Calculated properties

formula & symmetry & case & functional & remark & activation energy for V-vacancy-mediated diffusion at equilibrium under V-rich conditions, referenced to the most stable site [eV] & activation energy for V-vacancy-mediated diffusion at equilibrium under N-rich conditions, referenced to the most stable site [eV] \\
\hline
trigonal N1 V2 & P-31m & Y in solid solution, rich limits set by the pure elements or spontaneous vacancies, ignoring other compounds & r2SCAN & this method missed its lab check & 4.84 & 3.19 \\
VN & P-6m2 & dissolved Ir, rich limits set by the pure elements or spontaneous vacancies, ignoring other compounds & optB86b-vdW on r2SCAN geometries & the same calculation in r2SCAN missed its lab check & 6.97 & 4.23 \\